Calculated properties

YRu$_2$Zn$_2$C [P4/mmm], neutral Zn$_{i}$ center, 24-atom host supercell
functional: PBEsol
density of states within about 0.4 eV of the Fermi energy: 0.403 states/eV per atom

BiAs$_3$Se$_6$ [P2$_1$/m]
functional: PBEsol
theoretical direct band gap: 0.725 eV

ordered MgS$_{0.5}$Te$_{0.5}$ [I$\bar{4}$2d], (110) slab, 8.6 Å thick
functional: TPSS
electron affinity χ: 3.02 eV

TaZn$_3$ [P6$_3$/mmc], (10$\bar{1}$0) slab, 11.9 Å thick
functional: r2SCAN
vacuum work function: 4.46 eV

Ga$_3$Al$_3$P$_4$As$_2$ [Cm]
functional: r2SCAN
a-axis lattice constant: 14.53 Å
unit-cell edge length b: 3.902 Å
c-axis length: 9.324 Å

ordered Zr$_{1.25}$Ti$_{0.75}$CdAu [Pm]
functional: PBEsol
density of states within about 0.4 eV of the Fermi energy: 0.721 states/eV per atom
mixing enthalpy with respect to P21/m Ti$_2$CdAu and P21/m Zr$_2$CdAu: 8.520 meV atom⁻¹

LiFePb$_2$O$_6$, thin film exposing the (010) face, with a thickness of about 8 Å, orientation given in the ordered crystal's own axes
functional: r2SCAN
remark: not the ground state
density of states within about 0.2 eV of the Fermi energy: 0.152 states/eV per atom
spin polarisation in the vicinity of the Fermi level: 10.65 %
largest single-site spin moment (m$_{max}$): 3.331 μB

CoCuInBi [Pmc2$_1$], (110) slab, 9.7 Å thick
functional: BEEF-vdW
remark: doubtful: it includes the strain energy of another functional's geometry
surface energy: 0.77 J m-2

Ba$_6$GaBi$_2$ [P$\bar{6}$2m]
functional: PBEsol
density of states within about 0.4 eV of the Fermi energy: 1.049 states/eV per atom

LaAt3, I substituting for At (2-fold site) in a sheet, 1 in 24
functional: SOGGA
remark: doubtful: it includes the strain energy of another functional's geometry
substitution energy E$_{sub}$: -0.43 eV

MoRuCoAl$_9$ [P1]
functional: HSE06
density of states within about 0.4 eV of the Fermi energy: 0.154 states/eV per atom
spin polarisation in the vicinity of the Fermi level: -3.94 %
largest single-site spin moment (m$_{max}$): 1.683 μB

SrPbCuO$_2$F$_2$ [Cmcm]
functional: SevenNet-l3i5 (machine-learned potential)
volume per atom: 15.2 Å³ per atom

TiRu2NiAl2 [P4mm], Ga substituting for Al (next to 5 Al, 4 Ni, 4 Ru and 1 Ti), 1 in 8
functional: HSE06
density of states within about 0.4 eV of the Fermi energy: 0.257 states/eV per atom

In4Ga2Te3Se3 [P3m1], neutral Ga-on-Se antisite (site 2 of 3), 36-atom cell, from the pure elements
functional: r²SCAN+rVV10
defect formation energy: 3.17 eV

La3Rh18Ga2Si10 [C2], middle pair
functional: HSE06
remark: doubtful: it includes the strain energy of another functional's geometry
pair association energy (negative favors association): 0.012 eV

CoPdNi$_2$ [I$\bar{4}$m2]
functional: HSE06
remark: doubtful: the cells may be in different spin or electronic states, so their differences needn't come from the stated change
density of states within about 0.2 eV of the Fermi energy: 0.368 states/eV per atom
spin polarisation in the vicinity of the Fermi level: -47.04 %
largest single-site spin moment (m$_{max}$): 2.302 μB